Simulation summary

DFT (LDA) run on Pt3S2Se4 (space group Cm), (010) face, 5.6 Å thick film finished: surface energy = 1.17 J/m²
DFT (r2SCAN) run on LiCrSSe (space group R3m), (11-20) face, 7.2 Å thick film (remark: doubtful: it includes the strain energy of another functional's geometry) finished: surface energy = 0.90 J/m²
DFT (r2SCAN) run on K4HfCS6 (space group Imm2), (010) face, 17.0 Å thick film finished: surface energy = 0.25 J/m²
DFT (LDA) run on Pb2TiSnO6 (space group Amm2), (010) face, 12.0 Å thick film (remark: doubtful: it includes the strain energy of another functional's geometry) finished: surface energy = 0.85 J/m²
PET-OMat-S (machine-learned potential) run on SrAuSi3 (space group I4mm), (100) face, 6.6 Å thick film finished: surface energy = 0.67 J/m²
DFT (LDA) run on B2 CoFe, (110) face, 9.9 Å thick film (remark: doubtful: it includes the strain energy of another functional's geometry) finished: surface energy = 2.82 J/m²
MEAM (force field) run on CoPt (space group Pmma), (001) surface, 18.2 Å film finished: surface energy = 2.07 J/m²
DFT (LDA) run on TaVH (space group Fdd2), (010) surface, 4.5 Å film (remark: doubtful: it includes the strain energy of another functional's geometry) finished: surface energy = 2.28 J/m²